Computed values

When an Al atom occupying a Sn lattice site (Al(Sn)) (site 2 of 5) in orthorhombic ZnSn7O8 (Amm2) (1/14 substitution) is calculated with PBEsol+D3(BJ) (remark: doubtful: it includes the strain energy of another functional's geometry), the substitutional energy is -1.17 eV.